DFT results

At the RPBE//r2SCAN+rVV10 level, the removal of one surface atom as SiCl2(g) on Si(100)-(2×1), with one H on each dimer atom, after adsorbing 3.4 HCl per nm² (1.18 nm² cell) (remark: not checked against measurements; a rebuilt layer, which a real surface needn't reach; an upper bound) shows a removal energy (at the easiest site found, with any ligands taken from the surface) of 1.20 eV.